Calculated properties

Al2GdO6Y (space group #31) | r²SCAN | compression modulus: 207 GPa
Ba3Rh (space group #162) | r²SCAN+rVV10 | formation energy per atom: -0.18 eV atom⁻¹
Bi2Pt3S2 (space group #199) | r²SCAN | calculated density: 11.56 g/cm3 | energy relative to the most stable decomposition products: 51 meV atom⁻¹ | cohesive energy (E_coh): 4.31 eV atom⁻¹ | total DOS at the Fermi energy: 0.19 per eV per atom
Cs2GaTe4Tl (space group #5), temperature: 300 | Boltzmann equation in PET-MAD, on a structure that the potential relaxed and DFT didn't | isotropic average of the lattice thermal conductivity κ_l at 300 K from MLP-based BTE calculations: 0.28 W/(m·K) | lattice thermal conductivity (LTC) along the highest-LTC direction, MLFF-based BTE, 300 K: 0.42 W/(m·K) | Boltzmann-transport lattice thermal conductivity κ_l along the poorest-conducting direction at 300 K from a machine-learned force field: 0.19 W/(m·K) | κ_L anisotropy (max/min) at 300 K from the phonon BTE with an ML potential: 2.18 | isotopically pure mean κ_L at 300 K (MLIP, BTE): 0.28 W/(m·K) | average phonon broadening relative to mode frequency at 300 K from the BTE with a machine-learning force field: 5.68 %
In4S3 (space group P42/m) | r²SCAN | formation energy per atom: -0.55 eV atom⁻¹
Ca2O5Tl2 (space group #36) | r²SCAN | calculated density: 7.43 g/cm3 | energy relative to the most stable decomposition products: -3 meV atom⁻¹ | cohesive energy (E_coh): 4.37 eV atom⁻¹
BaSn2(OH)6 (space group R-3) | r²SCAN | formation energy per atom: -1.39 eV atom⁻¹
AgNa2Sb2 (space group #12) | r²SCAN+rVV10 | formation energy per atom: -0.33 eV atom⁻¹
As10HgSi5Zn4 (space group #1) | r²SCANh | formation energy per atom: -0.25 eV atom⁻¹
AlBCaO4 (space group #66) | r²SCAN | optical dielectric constant: 2.55 | wavenumber of the lowest optical phonon at the Γ point: -80 cm^-1 | highest phonon frequency at Γ with the non-analytical term correction: 1395 cm^-1
ScTi2B4C (space group R-3m), spin-orbit: if heavy | r²SCAN | electrical resistivity of a square nanowire 8 nm wide at 300 K (r2SCAN, with any SOC correction): 25.5 μΩ·cm
C7MoSc5Tc(011) slab (space group #38) | PBEsol | surface formation energy: 1.91 J/m2
BiSc2Se (space group #194) | r²SCAN | modulus of rigidity (G): 46 GPa | elastic modulus: 114 GPa
Cu3Pd2 (space group #12) | phonons alone in r²SCAN, at 300 K | 300 K mean free path of conduction electrons: 42.8 nm
BeNb2Si3 (space group #38) | r²SCAN | total magnetic moment per atom: 0.00 μB/atom
ClH4N (space group #160) | rev-vdW-DF2 | formation energy per atom: -0.62 eV atom⁻¹; vs measured: ClH4N (solid, Pm-3m): formation enthalpy = -314.4 kJ/mol (298 K)
Sr6YFe(BO3)6 (space group R-3) | r²SCAN+U | calculated density: 4.31 g/cm3 | energy relative to the most stable decomposition products: -17 meV atom⁻¹
CGaNb3(130) slab (space group #63) | r²SCAN | vacuum work function: 4.39 eV
LiO2Rh (space group #166), temperature: 300 | Boltzmann equation in PET-MAD, on a structure that the potential relaxed and DFT didn't | proportion of lattice thermal conductivity due to interband phonon tunnelling at 300 K (Boltzmann transport, machine-learned interatomic potential): 5.62 % | fractional four-phonon scattering rate Γ_4/Γ_tot of heat-carrying phonons at 300 K from the Boltzmann transport equation (BTE) using an ML interatomic potential: 31.3 % | cutoff MFP giving half of the total lattice thermal conductivity at 300 K by the BTE with a machine-learned force field: 6.9 nm | a-axis lattice thermal conductivity at 300 K (BTE, machine-learned potential): 7.73 W/(m·K) | bb component of the lattice thermal conductivity tensor at 300 K (BTE with MLIP force constants): 7.73 W/(m·K) | phonon thermal conductivity along the c axis at 300 K from the BTE with an ML potential: 2.97 W/(m·K)
Ca2O4Rh (space group #64) | r²SCAN, from the optical spectrum | intraband plasma frequency: 2.22 eV
Ag2BeSiTe4 (space group I-4) | DD-RSH-CAM with spin-orbit coupling | calculated energy gap: 1.68 eV
magnesite (CMgO3) (space group #167) | r²SCAN+rVV10 | calculated density: 3.05 g/cm3 | energy relative to the most stable decomposition products: -178 meV atom⁻¹ | cohesive energy (E_coh): 5.87 eV atom⁻¹; vs measured: density = 3 g/cm³ (magnesite, 288 to 293 K), cohesive energy = 2707.7 kJ/mol, or 5.6127 eV per atom (298.15 K, atomisation enthalpy at 298 K)
NiGaGe (space group F-43m), spin-orbit: if heavy | r²SCAN with the coupling to phonons | linear specific heat coefficient γ_el (r2SCAN, incl. any SOC correction): 3.40 mJ/(mol K²)
CaCdSi (space group #216) | r²SCAN+rVV10 | modulus of rigidity (G): 33 GPa | elastic modulus: 82 GPa
KGaAl2SnP4 (space group P63mc) | r²SCAN+rVV10 | modulus of rigidity (G): 39 GPa | elastic modulus: 96 GPa
AuGa8Mg2 (space group #123) | r²SCAN | spin polarization of the current (negative for minority spin): 0.00 % | ħω_p (minimum over directions): 6.69 eV | maximum plasma frequency over all directions: 7.80 eV | ρλ product: 9.8 10⁻¹⁶ Ω m² | resistivity–mean free path product along the most favorable axis: 9.1 10⁻¹⁶ Ω m² | ρλ figure of merit along the least favorable axis: 11.4 10⁻¹⁶ Ω m²
HgS (space group #62), temperature: 300 | Boltzmann equation in r²SCAN+rVV10 | directionally averaged lattice thermal conductivity κ_L at 300 K from the r2SCAN phonon BTE: 1.40 W/(m·K) | smallest eigenvalue of the κ_L tensor at 300 K (r2SCAN-BTE): 0.74 W/(m·K) | κ_L,max/κ_L,min at 300 K (r2SCAN, BTE): 3.43 | average relative linewidth ⟨Γ/ω⟩ at 300 K from the r2SCAN phonon Boltzmann equation: 5.41 % | relative coherence contribution to the lattice thermal conductivity at 300 K (BTE, r2SCAN): 7.92 %
CsAgIn2Te4 (space group C2/c) | r²SCAN | compression modulus: 23 GPa
Ga2NaZn9(321) slab (space group #141) | r²SCAN | surface formation energy: 0.79 J/m2
Au2SnS2 (space group P21/c) | r²SCAN | calculated density: 7.08 g/cm3 | energy relative to the most stable decomposition products: 153 meV atom⁻¹ | cohesive energy (E_coh): 3.35 eV atom⁻¹
P4Si2Ta (space group #160) | optB86b-vdW | volume per atom: 19.1 A^3/atom
Cs5KO7Ti2(101) slab (space group #2) | r²SCAN | surface formation energy: 0.23 J/m2